First-principles data

compound	symmetry	theory	shear modulus (Hill average) [GPa]	Young's modulus (Hill average) [GPa]	elastic constant C11 [GPa]	elastic constant C12 [GPa]	elastic constant C44 [GPa]
BaSrZr2O6	Fm-3m	PBEsol	96.37	241.7	332.7	79.39	80.19